Relaxed structures from a DFT study of these cases:
- an O vacancy with added H near the interface of orthorhombic Hf0.5Zr0.5O2(100) on amorphous SiO2
- an O vacancy near the interface of orthorhombic Hf0.5Zr0.5O2(100) on amorphous SiO2

They can include metastable forms and reference structures, such as a clean host or a free molecule. Learned potentials proposed many of the starting structures, and made any amorphous part.

A periodic cell (HHf25O173Si37Zr25, charge -1), relaxed in r2SCAN:
261
Lattice="11.3069 0 0 0.0483 11.343 0 0 0 25.8547" pbc="T T T"
O 0.689 1.158 0.024
O 2.994 5.977 0.021
O 9.799 7.999 0.049
O 5.043 7.658 0.142
O 6.688 1.295 0.174
O 7.315 8.95 0.201
O 11.251 10.18 0.177
O 2.559 10.818 0.24
O 9.316 1.885 0.293
O 0.477 6.757 0.277
O 4.919 4.066 0.39
Zr 9.127 4.183 0.907
Hf 1.22 4.928 0.943
Hf 3.627 9.143 0.861
Zr 6.655 10.832 1.232
Zr 4.639 5.801 1.297
Hf 8.199 7.469 1.344
Hf 10.36 0.55 1.431
Zr 2.491 1.446 1.4
Zr 11.329 8.468 1.368
Hf 5.704 2.733 1.554
O 6.605 6.267 1.8
O 8.677 10.796 1.766
O 10.963 3.862 1.886
O 1.969 8.643 1.884
O 5.146 10.019 2.344
O 7.569 3.349 2.418
O 2.881 5.45 2.425
O 0.703 1.06 2.529
O 1.963 3.172 2.563
O 8.879 5.636 2.573
O 4.181 7.719 2.598
O 9.77 7.964 2.589
O 6.533 0.956 2.764
O 10.939 10.198 2.751
O 0.591 6.508 2.885
O 2.86 11.31 2.907
O 5.225 4.416 2.959
O 7.403 8.725 2.955
O 9.698 1.706 3.082
Zr 4.627 0.647 3.586
Zr 0.147 2.865 3.648
Zr 7.062 5.2 3.607
Zr 2.402 7.313 3.599
Zr 9.141 9.74 3.718
Hf 3.431 3.923 3.899
Hf 5.594 8.625 3.933
Hf 7.9 1.895 4.027
Hf 10.232 6.379 4.028
Hf 1.155 10.928 4.032
O 10.313 4.333 4.538
O 5.864 6.618 4.508
O 1.281 8.854 4.486
O 3.458 1.986 4.634
O 8.098 11.192 4.591
O 2.767 5.812 5.017
O 5.031 10.371 5.023
O 0.45 1.304 5.081
O 7.264 3.637 5.058
O 9.548 8.137 5.071
O 8.444 5.893 5.236
O 3.901 8.112 5.229
O 1.624 3.579 5.253
O 10.684 10.411 5.304
O 6.16 1.357 5.354
O 4.659 4.265 5.692
O 0.196 6.574 5.694
O 6.967 8.887 5.651
O 2.416 11.085 5.723
O 9.159 2.09 5.76
Zr 4.553 6.344 6.215
Zr 2.275 1.84 6.324
Zr 9.073 4.141 6.307
Zr 0.058 8.666 6.265
Zr 6.813 10.938 6.286
Hf 10.315 0.669 6.627
Hf 1.348 5.157 6.612
Hf 8.077 7.479 6.588
Hf 3.63 9.71 6.591
Hf 5.816 2.93 6.667
O 6.395 6.269 7.119
O 1.906 8.588 7.128
O 10.921 4.026 7.181
O 8.638 10.881 7.208
O 4.11 1.796 7.253
O 0.769 1.155 7.636
O 9.861 7.991 7.642
O 7.589 3.475 7.733
O 3.108 5.691 7.652
O 5.371 10.272 7.673
O 11.006 10.241 7.844
O 8.752 5.731 7.854
O 4.257 8.014 7.857
O 6.501 1.194 8.007
O 1.961 3.426 7.964
O 0.727 6.303 8.335
O 7.479 8.598 8.336
O 9.726 1.8 8.444
O 5.207 4.014 8.438
O 3.033 10.862 8.376
Zr 6.915 5.269 8.914
Zr 2.482 7.458 8.855
Zr 9.19 9.774 8.893
Zr 4.716 0.673 8.976
Zr 0.145 2.925 8.962
Hf 1.186 10.87 9.143
Hf 10.193 6.465 9.172
Hf 5.662 8.745 9.289
Hf 7.896 1.973 9.361
Hf 3.397 4.07 9.354
O 5.668 6.654 9.701
O 1.197 8.804 9.651
O 10.283 4.402 9.835
O 3.506 2.009 10.023
O 8.267 11.322 10.002
O 0.603 1.251 10.137
O 9.59 8.192 10.242
O 2.712 5.856 10.256
O 5.124 10.493 10.285
O 7.27 3.746 10.431
O 8.386 6.024 10.412
O 10.688 10.42 10.373
O 3.866 8.242 10.562
O 6.163 1.493 10.663
O 1.57 3.584 10.658
O 11.302 6.59 11.019
O 7.007 8.99 10.951
O 4.634 4.329 11.077
O 2.235 10.87 11.137
O 9.139 2.253 11.165
Zr 0.132 8.71 11.441
Zr 2.152 1.588 11.534
Zr 9.021 4.324 11.5
Zr 4.44 6.44 11.459
Hf 9.969 0.455 11.674
Zr 6.732 10.996 11.697
Hf 8.227 7.604 11.838
Hf 1.212 5.309 11.861
Hf 5.884 3.079 12.125
O 6.377 6.413 12.171
O 1.818 8.269 12.312
Hf 3.346 9.546 12.299
O 10.846 4.039 12.537
O 0.238 1.521 12.635
O 8.455 11.149 12.625
O 2.985 5.843 12.852
O 9.889 8.224 12.89
O 3.449 1.016 12.993
O 8.772 5.854 13.008
O 10.977 10.377 12.953
O 5.155 10.413 13.106
O 6.063 1.302 13.175
O 7.433 3.848 13.248
O 4.607 7.776 13.205
O 1.876 3.302 13.302
Si 0.257 2.914 13.427
O 7.284 8.334 13.543
O 4.521 3.454 13.613
Si 6.103 7.281 13.582
Si 4.771 0.523 13.801
O 0.776 5.891 13.799
Si 10.343 9.321 14.016
Si 7.806 5.191 14.153
O 2.709 9.898 14.187
Si 2.258 6.156 14.34
Si 3.146 3.536 14.41
O 6.495 6.072 14.64
O 0.304 8.767 14.84
O 11.021 2.719 14.891
O 9.21 9.626 15.134
O 2.867 4.916 15.2
O 2.525 7.472 15.217
Si 1.88 8.965 15.19
O 4.722 0.653 15.436
O 2.852 2.38 15.516
O 8.704 4.98 15.483
O 0.381 0.304 15.974
Si 11.087 1.78 16.199
Si 4.079 1.812 16.396
O 9.547 7.352 16.451
O 9.546 1.571 16.639
O 5.081 3.091 16.587
Si 9.239 8.944 16.613
Si 9.431 5.761 16.711
O 1.795 9.576 16.719
O 10.833 5.016 17.054
Si 0.551 10.515 17.156
O 0.589 2.64 17.305
O 7.521 2.995 17.424
O 7.809 9.131 17.402
O 10.458 9.695 17.402
Si 6.05 3.493 17.814
O 3.635 1.376 17.908
Si 8.769 2.135 17.931
Si 11.138 3.817 18.117
O 8.638 5.529 18.082
O 6.09 5.076 18.183
O 0.764 0.037 18.512
O 9.805 3.096 18.738
O 8.232 0.878 18.775
Si 7.145 8.872 18.879
Si 7.35 5.75 18.991
O 5.561 2.641 19.103
O 5.545 9.089 19.182
O 0.755 4.33 19.313
O 7.32 7.325 19.255
Si 4.212 1.793 19.385
O 1.432 6.875 19.675
O 7.939 9.843 19.899
O 0.694 9.351 19.98
Si 0.396 10.921 20.006
Si 8.59 11.306 20.064
O 4.579 0.457 20.197
O 10.161 11.184 20.302
O 3.293 2.633 20.44
O 7.515 4.991 20.398
Si 1.225 5.426 20.372
O 3.196 8.715 20.451
Si 1.657 8.218 20.556
Si 4.804 8.775 20.612
O 2.647 5.05 21.015
O 1.159 0.363 21.154
O 5.12 4.317 21.234
O 7.933 0.707 21.333
O 5.346 7.411 21.294
Si 3.611 3.864 21.484
O 0.171 5.571 21.595
Si 6.648 4.54 21.683
O 5.19 9.901 21.722
Si 4.697 0.097 21.775
O 1.113 7.96 22.062
O 7.284 3.163 22.205
Si 7.252 1.581 22.472
O 3.32 0.249 22.583
Si 1.731 0.534 22.644
O 5.715 1.063 22.577
O 6.619 5.709 22.801
Si 0.488 6.634 22.793
Si 5.597 6.968 22.841
O 3.456 3.573 23.077
O 1.506 2.017 23.252
O 4.191 6.613 23.526
O 1.695 6.137 23.726
O 10.476 6.817 23.686
O 6.3 8.168 23.69
O 1.141 10.847 23.718
O 8.071 1.318 23.832
Si 2.558 2.83 24.211
Si 2.914 6.864 24.522
H 4.008 1.051 24.695
O 2.749 8.399 24.986
O 3.492 1.76 25.101
Si 5.981 8.697 25.169
Si 7.946 2.018 25.279
Si 10.277 6.461 25.282
Si 1.131 11.026 25.327
O 7.701 3.586 25.389
O 1.936 3.571 25.486
O 10.711 4.81 25.497
O 5.233 10.117 25.456
O 8.692 5.981 25.803

A periodic cell (HHf25O173Si37Zr25, charge -1), relaxed in r2SCAN:
261
Lattice="11.3069 0 0 0.0483 11.343 0 0 0 25.8547" pbc="T T T"
O 0.634 1.167 0.006
O 3.037 5.964 0.008
O 9.781 8.009 0.06
O 6.679 1.309 0.16
O 5.035 7.693 0.169
O 7.313 8.97 0.213
O 11.231 10.18 0.184
O 2.515 10.831 0.217
O 9.291 1.897 0.302
O 5.111 4.223 0.264
O 0.462 6.761 0.256
Zr 9.081 4.193 0.875
Hf 1.172 4.9 0.857
Hf 3.609 9.226 0.852
Zr 6.639 10.844 1.219
Hf 10.363 0.556 1.421
Zr 2.545 1.406 1.369
Zr 4.577 5.97 1.392
Hf 8.181 7.486 1.351
Zr 11.327 8.456 1.376
Hf 5.655 2.648 1.511
O 6.569 6.311 1.828
O 8.66 10.818 1.775
O 10.923 3.882 1.863
O 1.97 8.643 1.877
O 7.5 3.346 2.372
O 2.832 5.504 2.437
O 5.161 10.014 2.358
O 0.706 1.075 2.523
O 1.964 3.207 2.458
O 8.839 5.633 2.564
O 4.168 7.726 2.609
O 9.744 7.976 2.59
O 6.498 0.992 2.744
O 10.932 10.206 2.747
O 5.154 4.405 2.826
O 0.549 6.588 2.902
O 2.86 11.229 2.895
O 7.398 8.725 2.974
O 9.687 1.731 3.074
Zr 4.602 0.633 3.593
Zr 0.145 2.882 3.602
Zr 7.025 5.185 3.578
Zr 2.357 7.34 3.615
Zr 9.131 9.755 3.708
Hf 3.393 3.934 3.861
Hf 5.596 8.63 3.946
Hf 7.887 1.898 4.005
Hf 10.194 6.387 4.024
Hf 1.142 10.95 4.024
O 10.293 4.334 4.521
O 5.821 6.593 4.482
O 1.264 8.882 4.496
O 3.394 1.983 4.578
O 8.058 11.198 4.572
O 7.242 3.632 5.026
O 2.744 5.821 5.015
O 5.013 10.369 5.026
O 0.422 1.326 5.072
O 9.524 8.145 5.073
O 1.602 3.598 5.209
O 8.406 5.893 5.221
O 3.886 8.116 5.231
O 6.125 1.361 5.335
O 10.657 10.426 5.295
O 4.643 4.256 5.637
O 0.17 6.583 5.688
O 6.938 8.881 5.656
O 2.4 11.103 5.722
O 9.121 2.088 5.756
Zr 4.531 6.342 6.203
Zr 2.248 1.854 6.304
Zr 9.057 4.141 6.287
Zr 11.341 8.681 6.26
Zr 6.793 10.948 6.281
Hf 10.297 0.681 6.618
Hf 5.795 2.934 6.648
Hf 1.326 5.166 6.598
Hf 8.063 7.479 6.584
Hf 3.607 9.715 6.589
O 6.374 6.269 7.105
O 1.884 8.593 7.122
O 4.089 1.798 7.224
O 10.904 4.024 7.163
O 8.62 10.882 7.194
O 0.756 1.163 7.627
O 3.091 5.693 7.64
O 9.846 7.997 7.639
O 7.569 3.48 7.714
O 5.354 10.276 7.666
O 8.738 5.734 7.841
O 10.987 10.252 7.837
O 1.944 3.435 7.943
O 4.237 8.02 7.855
O 6.482 1.201 7.99
O 0.712 6.304 8.324
O 7.464 8.598 8.331
O 9.71 1.806 8.434
O 5.186 4.019 8.414
O 3.017 10.864 8.373
Zr 2.465 7.462 8.848
Zr 6.901 5.271 8.9
Zr 9.17 9.78 8.887
Zr 4.697 0.678 8.963
Zr 0.133 2.93 8.952
Hf 1.169 10.878 9.137
Hf 10.178 6.47 9.164
Hf 7.879 1.976 9.35
Hf 3.38 4.076 9.344
Hf 5.647 8.749 9.283
O 1.184 8.813 9.643
O 5.658 6.656 9.691
O 10.272 4.406 9.822
O 3.486 2.012 10.003
O 8.243 11.326 9.983
O 0.587 1.258 10.132
O 2.703 5.861 10.247
O 9.578 8.198 10.234
O 5.112 10.502 10.273
O 7.261 3.751 10.417
O 8.376 6.027 10.401
O 10.672 10.428 10.367
O 1.56 3.591 10.645
O 3.858 8.245 10.56
O 6.147 1.502 10.654
O 6.992 8.993 10.945
O 11.292 6.595 11.008
O 4.623 4.327 11.064
O 2.223 10.877 11.135
O 9.128 2.256 11.154
Zr 0.119 8.716 11.433
Zr 2.145 1.593 11.528
Zr 9.013 4.327 11.491
Zr 4.433 6.441 11.453
Hf 9.966 0.464 11.673
Zr 6.718 11.003 11.688
Hf 8.217 7.607 11.831
Hf 1.203 5.317 11.854
Hf 5.879 3.086 12.123
O 6.37 6.408 12.165
O 1.805 8.272 12.302
Hf 3.334 9.548 12.295
O 10.844 4.042 12.527
O 0.234 1.529 12.635
O 8.445 11.155 12.609
O 2.976 5.852 12.843
O 9.883 8.225 12.881
O 10.967 10.38 12.948
O 3.443 1.031 12.988
O 8.77 5.856 12.998
O 5.143 10.42 13.097
O 6.055 1.307 13.169
O 7.438 3.849 13.24
O 4.604 7.773 13.202
O 1.883 3.306 13.294
Si 0.262 2.925 13.424
O 7.277 8.333 13.533
O 4.526 3.468 13.612
Si 6.099 7.276 13.578
Si 4.762 0.528 13.8
O 0.77 5.894 13.793
Si 10.338 9.319 14.011
Si 7.816 5.19 14.151
O 2.7 9.902 14.181
Si 2.252 6.163 14.334
Si 3.15 3.543 14.411
O 6.504 6.069 14.636
O 0.301 8.768 14.833
O 11.049 2.74 14.895
O 9.204 9.612 15.128
O 2.866 4.925 15.192
O 2.518 7.479 15.211
Si 1.873 8.973 15.19
O 4.712 0.651 15.435
O 2.869 2.394 15.525
O 8.721 4.975 15.475
O 0.395 0.318 15.973
Si 11.117 1.8 16.203
Si 4.083 1.807 16.414
O 9.554 7.339 16.463
O 9.575 1.605 16.636
O 5.112 3.063 16.616
Si 9.245 8.934 16.61
Si 9.444 5.745 16.717
O 1.79 9.588 16.717
O 10.852 5.017 17.071
Si 0.547 10.529 17.16
O 0.626 2.656 17.308
O 7.814 9.119 17.393
O 10.459 9.697 17.391
O 7.543 2.951 17.49
O 3.63 1.371 17.924
Si 6.067 3.447 17.86
Si 8.822 2.119 17.961
Si 11.176 3.823 18.137
O 8.641 5.483 18.076
O 6.101 5.03 18.228
O 0.728 0.064 18.514
O 8.355 0.826 18.788
O 9.852 3.091 18.764
Si 7.169 8.843 18.872
Si 7.371 5.719 19.006
O 5.573 2.581 19.137
O 7.364 7.297 19.241
O 5.569 9.031 19.176
O 0.796 4.334 19.332
Si 4.221 1.734 19.417
O 1.579 6.825 19.739
O 0.84 9.336 19.886
O 7.959 9.808 19.896
Si 0.452 10.886 20.015
Si 8.656 11.246 20.084
O 4.569 0.366 20.18
O 7.544 4.99 20.429
Si 1.276 5.388 20.432
O 10.211 11.044 20.369
O 3.344 2.557 20.523
Si 1.731 8.206 20.574
O 3.273 8.692 20.555
Si 4.884 8.736 20.637
O 1.205 0.337 21.163
O 2.631 4.927 21.152
O 7.992 0.679 21.33
O 5.145 4.293 21.253
O 5.423 7.364 21.312
Si 3.661 3.782 21.579
O 0.173 5.602 21.602
Si 6.674 4.511 21.701
O 5.347 9.865 21.709
Si 4.741 0.027 21.766
O 1.067 8.015 22.044
O 7.327 3.134 22.204
O 5.731 1.063 22.508
Si 7.274 1.547 22.45
O 3.362 0.043 22.568
Si 1.812 0.454 22.655
Si 0.473 6.683 22.789
O 6.631 5.654 22.854
Si 5.635 6.935 22.865
O 3.608 3.5 23.186
O 1.683 1.926 23.293
O 4.217 6.602 23.542
O 1.697 6.218 23.715
O 10.455 6.847 23.68
O 6.325 8.136 23.723
O 1.116 10.809 23.707
O 8.068 1.266 23.827
Si 2.639 2.783 24.323
Si 2.932 6.882 24.523
O 2.775 8.412 25
H 5.066 4.165 25.158
Si 5.982 8.708 25.179
Si 7.948 2.009 25.25
O 7.708 3.58 25.304
O 1.758 3.744 25.264
Si 10.235 6.488 25.271
Si 1.085 11.04 25.304
O 3.491 1.957 25.433
O 10.637 4.839 25.485
O 5.238 10.128 25.459
O 8.633 6.01 25.792

A periodic cell (HHf25O173Si37Zr25, charge -1), relaxed in r2SCAN:
261
Lattice="11.3069 0 0 0.0483 11.343 0 0 0 25.8547" pbc="T T T"
O 0.677 1.13 0.05
O 3.013 6.013 0.025
O 5.121 7.6 0.084
O 9.825 8.01 0.095
O 6.714 1.265 0.195
O 7.37 8.955 0.163
O 11.294 10.153 0.239
O 9.334 1.893 0.315
O 0.502 6.779 0.273
O 2.587 10.78 0.294
O 4.952 4.106 0.377
Hf 3.669 9.056 0.707
Zr 9.107 4.21 0.895
Hf 1.221 4.905 0.864
Zr 6.668 10.804 1.238
Zr 2.591 1.488 1.312
Zr 4.652 5.811 1.305
Hf 8.201 7.478 1.342
Hf 10.401 0.553 1.443
Zr 0.048 8.436 1.432
Hf 5.715 2.733 1.507
O 6.61 6.282 1.82
O 8.685 10.812 1.769
O 10.943 3.907 1.889
O 2.031 8.74 1.908
O 1.973 3.229 2.429
O 7.558 3.361 2.411
O 2.872 5.498 2.447
O 5.118 10.066 2.354
O 0.757 1.073 2.574
O 8.877 5.648 2.567
O 4.205 7.735 2.556
O 9.732 7.986 2.61
H 2.719 10.231 2.566
O 6.534 0.963 2.752
O 10.914 10.215 2.791
O 5.22 4.427 2.948
O 0.578 6.654 2.909
O 7.362 8.788 2.909
O 2.815 11.097 3.008
O 9.714 1.725 3.094
Zr 4.66 0.666 3.593
Zr 0.165 2.899 3.6
Zr 7.051 5.21 3.604
Zr 2.424 7.347 3.603
Zr 9.099 9.755 3.717
Hf 3.416 3.922 3.845
Hf 5.575 8.649 3.921
Hf 7.9 1.914 4.013
Hf 10.214 6.396 4.034
Hf 1.006 10.988 4.149
O 3.308 1.919 4.504
O 10.303 4.339 4.535
O 5.846 6.635 4.503
O 1.26 8.893 4.519
O 8.068 11.217 4.59
O 2.744 5.845 5.029
O 4.995 10.386 5.029
O 0.36 1.372 5.138
O 7.244 3.65 5.054
O 9.53 8.15 5.077
O 1.623 3.606 5.206
O 8.426 5.906 5.229
O 3.882 8.131 5.208
O 6.11 1.376 5.319
O 10.629 10.436 5.34
O 6.961 8.911 5.628
O 4.612 4.242 5.662
O 0.163 6.578 5.709
O 9.092 2.096 5.785
O 2.343 11.112 5.778
Zr 4.531 6.351 6.2
Zr 2.244 1.863 6.315
Zr 9.064 4.153 6.301
Zr 0.041 8.666 6.276
Zr 6.787 10.961 6.279
Hf 1.339 5.168 6.604
Hf 8.057 7.491 6.583
Hf 3.597 9.728 6.589
Hf 10.271 0.71 6.674
Hf 5.805 2.947 6.654
O 6.376 6.264 7.105
O 1.889 8.588 7.132
O 4.088 1.789 7.202
O 10.912 4.021 7.174
O 8.603 10.893 7.219
O 9.839 8.002 7.645
O 0.761 1.177 7.657
O 7.576 3.49 7.736
O 3.1 5.699 7.653
O 5.351 10.283 7.662
O 8.74 5.742 7.845
O 4.242 8.025 7.839
O 1.951 3.445 7.948
O 10.981 10.259 7.856
O 6.477 1.214 7.985
O 0.716 6.309 8.332
O 7.456 8.598 8.324
O 5.189 4.013 8.423
O 3.019 10.857 8.388
O 9.71 1.815 8.457
Zr 6.904 5.279 8.907
Zr 2.471 7.467 8.854
Zr 9.165 9.781 8.898
Zr 4.693 0.683 8.961
Zr 0.145 2.939 8.968
Hf 1.168 10.883 9.15
Hf 10.18 6.472 9.169
Hf 3.386 4.086 9.349
Hf 5.644 8.754 9.28
Hf 7.869 1.987 9.362
O 1.181 8.813 9.648
O 5.648 6.659 9.69
O 10.27 4.41 9.831
O 3.477 2.015 9.998
O 8.239 11.334 9.989
O 0.576 1.261 10.15
O 9.579 8.198 10.239
O 2.699 5.867 10.256
O 5.117 10.508 10.268
O 7.256 3.759 10.428
O 8.373 6.032 10.403
O 10.668 10.429 10.377
O 3.857 8.253 10.554
O 6.141 1.509 10.65
O 1.558 3.595 10.651
O 6.997 8.997 10.936
O 11.287 6.595 11.018
O 4.62 4.334 11.069
O 2.218 10.88 11.139
O 9.118 2.26 11.167
Zr 0.12 8.717 11.439
Zr 2.141 1.598 11.535
Zr 9.011 4.332 11.498
Zr 4.429 6.448 11.456
Hf 9.967 0.469 11.68
Zr 6.724 11.006 11.683
Hf 8.217 7.613 11.834
Hf 1.2 5.319 11.864
Hf 5.877 3.091 12.126
O 6.367 6.418 12.164
O 1.81 8.27 12.301
Hf 3.333 9.553 12.297
O 10.839 4.042 12.539
O 0.233 1.529 12.644
O 8.447 11.15 12.612
O 2.979 5.847 12.85
O 9.882 8.231 12.886
O 3.447 1.028 12.983
O 8.765 5.864 12.999
O 10.972 10.383 12.953
O 5.147 10.42 13.089
O 6.06 1.308 13.163
O 7.43 3.857 13.245
O 4.6 7.781 13.199
O 1.874 3.306 13.303
Si 0.253 2.922 13.437
O 7.274 8.343 13.532
O 4.517 3.463 13.611
Si 6.096 7.286 13.577
Si 4.769 0.528 13.792
O 0.772 5.894 13.802
Si 10.343 9.323 14.017
Si 7.809 5.199 14.152
O 2.703 9.902 14.181
Si 2.256 6.157 14.341
Si 3.145 3.537 14.415
O 6.498 6.08 14.636
O 0.308 8.764 14.831
O 11.026 2.722 14.902
O 9.213 9.622 15.136
O 2.864 4.918 15.2
O 2.529 7.476 15.211
Si 1.88 8.967 15.189
O 4.721 0.648 15.424
O 2.861 2.379 15.519
O 8.718 4.985 15.471
O 0.401 0.306 15.984
Si 11.101 1.779 16.211
Si 4.087 1.803 16.4
O 9.571 7.346 16.449
O 5.097 3.075 16.585
Si 9.257 8.937 16.615
O 9.564 1.563 16.654
Si 9.449 5.754 16.707
O 1.804 9.573 16.716
O 10.849 5.01 17.057
Si 0.568 10.517 17.169
O 0.606 2.64 17.312
O 7.535 2.975 17.433
O 7.826 9.114 17.398
O 10.473 9.696 17.398
Si 6.062 3.474 17.819
O 3.651 1.356 17.909
Si 8.787 2.125 17.949
Si 11.155 3.816 18.128
O 8.644 5.511 18.067
O 6.099 5.06 18.175
O 0.786 0.033 18.526
O 9.821 3.096 18.747
O 8.265 0.869 18.8
Si 7.163 8.85 18.873
Si 7.362 5.73 18.983
O 5.573 2.618 19.103
O 5.561 9.049 19.159
O 0.771 4.324 19.324
O 7.351 7.304 19.253
Si 4.236 1.752 19.394
O 1.536 6.828 19.71
O 0.751 9.307 19.924
O 7.943 9.825 19.896
Si 0.432 10.876 20.017
Si 8.622 11.274 20.075
O 4.619 0.407 20.182
O 10.189 11.103 20.292
O 7.525 4.954 20.379
Si 1.257 5.39 20.408
O 3.323 2.574 20.464
O 3.237 8.715 20.482
Si 1.706 8.198 20.558
Si 4.848 8.75 20.607
O 2.631 4.95 21.103
O 1.165 0.288 21.199
O 5.134 4.28 21.242
O 5.374 7.369 21.272
O 8.007 0.67 21.363
Si 3.639 3.784 21.538
O 0.16 5.594 21.588
Si 6.668 4.496 21.67
O 5.288 9.866 21.701
Si 4.742 0.049 21.768
O 1.121 7.976 22.056
O 7.327 3.131 22.191
O 5.752 1.04 22.542
Si 7.285 1.551 22.473
O 3.356 0.124 22.551
Si 1.791 0.46 22.676
O 6.661 5.671 22.784
Si 0.489 6.653 22.784
Si 5.637 6.924 22.813
O 3.545 3.473 23.124
O 1.59 1.939 23.28
O 4.231 6.559 23.501
O 6.347 8.133 23.649
O 1.702 6.132 23.698
O 10.489 6.856 23.694
O 8.09 1.304 23.848
O 1.189 10.788 23.767
Si 2.611 2.769 24.277
Si 2.945 6.814 24.47
O 2.791 8.37 24.892
Si 6.051 8.663 25.128
O 3.404 1.835 25.337
Si 7.965 1.997 25.294
O 1.801 3.725 25.295
Si 10.278 6.497 25.286
O 7.686 3.563 25.406
Si 1.164 11.003 25.366
O 10.679 4.85 25.506
O 5.263 10.057 25.453
O 8.667 6.016 25.78
